Computed values

crystal; space group; system; theory; remark; result
ordered Cs0.5K0.5CdSb; P-3m1, no. 164; neutral Sb-on-Cd antisite (Sb_Cd), 24-atom supercell; GGA-PBEsol; doubtful: the moment doesn't fit the electron count, so bands are partly filled on this k-mesh; "net spin magnetic moment per cell 0.644 μB; highest spin moment of any atom 0.149 μB"
dinickel boride (Ni2B); I4/mcm, no. 140; -; r2SCAN+rVV10; -; electronic density of states near the Fermi level (within about 0.4 eV) 0.621 states/eV per atom
Y2NiGe2; C2/m, no. 12; -; GGA-PBEsol; -; average distance between Ge and its 2 nearest neighbours 2.466 Å
Au3Cu (100) surface; I4/mmm, no. 139; thickness t = 9.9 Å; r²SCAN; -; electronic density of states near the Fermi level (within about 0.2 eV) 0.255 states/eV per atom